Simulation summary

a free-standing (0001) film of 7 cation layers cut from wurtzite (P63mc) AlN, 2×2 cell, with 3 × (OH⁻ added on the positive face and H⁺ added on the negative face), doped with 1 In for Al per 33 Å² cell, dopants in the outermost cation layer at the polarization's positive face; one-shot HSE06 on r2SCAN+rVV10 orbitals and geometries (remark: the same calculation in r2SCAN+rVV10 missed its lab check); E_seg of In from mid-film, negative = favorable: -1.220 eV per In